[PBEsol ΔSCF on r2SCAN+rVV10 geometries] clean NiSi(010) (Pnma setting, b the shortest axis), surface Ni atom (bonded to 4 Si, and to Cl of the adsorbate; 0.2 Å above the adsorbate-free surface's top heavy atom) beside intact adsorbed SiMe3Cl, coverage 0.89 per nm² (remark: its lab check passed, but had no case like this; the thin slab distorts; the surface is metastable, as it has a lower form; at best metastable, as a reacted form is lower): Ni 2p3/2 relative binding energy (substrate line set to zero) = -0.85 eV